Computed values

* TiPt₄Se₁₀ [P-3m1, No. 164]: r2SCAN+D3(BJ) length of lattice vector a 3.696 Å, c-axis lattice parameter 27.17 Å
* Al₃As₂Sb(10-10) surface [P6₃mc, No. 186], 10.7 Å film: HSE12s calculated E_gap 1.45 eV
* MgHf₅Ir₆(0 0 1) surface [Immm, No. 71], 19.6 Å film: DFT-r2SCAN work function Φ 4.50 eV
* ZrSe₂Br₂ [C2/m, No. 12], Te at the Br position (TeBr), 1 in 12: rVV10 total spin magnetic moment of the cell 1 Bohr magnetons, maximum local spin moment 0.418 Bohr magnetons